DFT results

RPBE//rev-vdW-DF2 run on the reaction CNCO* → CN* + CO* on Ru(10-15) (remark: not checked against measurements) finished: surface reaction energy ΔE, each adsorbate in its own cell = -1.26 eV